{"formula": "monoclinic Zn3AsBrCl2", "sg": "Pm, monoclinic", "xc": "PET-OMAD-S (machine-learned potential)", "transverse speed of sound in a polycrystal [km/s]": 1.836, "elastic Debye temperature [K]": 208.3}
{"formula": "BaSr2Ca2O5", "sg": "C2/m", "xc": "GGA-PBEsol", "transverse speed of sound in a polycrystal [km/s]": 3.417, "elastic Debye temperature [K]": 445.9}
{"formula": "tetragonal Ta6W4CuRh", "sg": "I4/mmm, tetragonal", "xc": "PET-MAD-S 1.6 (machine-learned potential)", "transverse speed of sound in a polycrystal [km/s]": 2.037, "elastic Debye temperature [K]": 268.1}
{"formula": "orthorhombic HgZn5Te6", "sg": "C222, orthorhombic", "xc": "GGA-PBEsol", "transverse speed of sound in a polycrystal [km/s]": 1.884, "elastic Debye temperature [K]": 204.2}
{"formula": "monoclinic K2Al2Se3Te", "sg": "C2, monoclinic", "xc": "GGA-PBEsol", "transverse speed of sound in a polycrystal [km/s]": 1.506, "elastic Debye temperature [K]": 162.4}
{"formula": "monoclinic Rb2CaCd2Te4", "sg": "C2/m, monoclinic", "xc": "GGA-PBEsol", "transverse speed of sound in a polycrystal [km/s]": 1.531, "elastic Debye temperature [K]": 154.8}
{"formula": "monoclinic Sc3HfZr2P6", "sg": "C2/m, monoclinic", "xc": "MACE-MPA-0 (machine-learned potential)", "transverse speed of sound in a polycrystal [km/s]": 3.975, "elastic Debye temperature [K]": 496.7}
{"formula": "Be4Te3O", "sg": "P-43m", "xc": "MACE-MPA-0 (machine-learned potential)", "transverse speed of sound in a polycrystal [km/s]": 2.586, "elastic Debye temperature [K]": 332.2}
{"formula": "monoclinic Tl2HSBr", "sg": "P2_1/m, monoclinic", "xc": "GGA-PBEsol", "transverse speed of sound in a polycrystal [km/s]": 0.918, "elastic Debye temperature [K]": 104.8}
{"formula": "orthorhombic CsNaMg2AsP", "sg": "Imm2, orthorhombic", "xc": "PET-MAD-S 1.6 (machine-learned potential)", "transverse speed of sound in a polycrystal [km/s]": 2.114, "elastic Debye temperature [K]": 230.5}
{"formula": "monoclinic Sc2CuAgSe4", "sg": "Cm, monoclinic", "xc": "PET-OMat-S+D3(BJ) (machine-learned potential)", "transverse speed of sound in a polycrystal [km/s]": 1.967, "elastic Debye temperature [K]": 237.1}
{"formula": "cubic Ba2PSbO6", "sg": "Fm-3m, cubic", "xc": "GAM", "transverse speed of sound in a polycrystal [km/s]": 3.003, "elastic Debye temperature [K]": 418.2}